{"formula": "second transition state in the aqueous cleavage of the Ga-O bond of Ga(OH)2(H2O)-OSn(OH)3 (a cluster model of an oxide of In, Ga, Zn or Sn, such as IGZO or ITO) by HF with H3O⁺", "case": "3 further explicit waters, etchant at 1 mol/L, its parts already together, a path on which the metal first binds the new group; at this point: Ga-O breaks and H transfer", "xc": "B3LYP-D4/C-PCM", "Ga-O distance (bond to the leaving group) [Å]": 2.866, "magnitude of the imaginary frequency [cm-1]": 84}